First-principles data

tetragonal Ir1 Ta8 [#139], neutral vacancy on the tantalum sublattice (8-fold site), Ta-rich environment, 27 atoms per supercell
functional: optPBE-vdW
remark: doubtful: it includes the strain energy of another functional's geometry
E_form: 2.67 eV

orthorhombic In1 N7 Sc4 Y2 [#44], neutral vacancy on the nitrogen sublattice (site 4 of 7), pure-element reservoirs, 28-atom supercell
functional: r²SCAN
E_form: 4.07 eV

rhombohedral Mg4 Rb1 Sb3 [#166], neutral vacancy on the rubidium sublattice, pure-element reservoirs, 32-atom supercell
functional: HSE
remark: doubtful: it includes the strain energy of another functional's geometry
E_form: 2.64 eV

orthorhombic ordered Ta0.1875Nb0.8125 [#38], neutral antisite niobium on the tantalum sublattice (next to 6 Nb and 2 Ta), Ta-rich environment, 32 atoms per supercell
functional: r2SCAN+SOC
remark: doubtful: it includes the strain energy of another functional's geometry
E_form: -0.01 eV

Zn2SSe [Cm], neutral Se-on-S antisite (site 2 of 4), 32-atom cell, from the pure elements
functional: rev-vdW-DF2
remark: doubtful: it includes the strain energy of another functional's geometry
E_form: 0.59 eV

tetragonal Al1 Hf1 Pd6 [#123], neutral vacancy on the aluminum sublattice, pure-element reservoirs, 32-atom supercell
functional: optPBE-vdW
remark: doubtful: it includes the strain energy of another functional's geometry
E_form: 3.48 eV

Pb3SnSe4 [Pmn21], neutral Se vacancy (site 3 of 3), 32-atom cell, from the pure elements
functional: GGA-PBEsol
E_form: 2.20 eV

monoclinic Al1 In2 P3 [#4], neutral vacancy on the aluminum sublattice, pure-element reservoirs, 24-atom supercell
functional: HSE
remark: doubtful: it includes the strain energy of another functional's geometry
E_form: 4.85 eV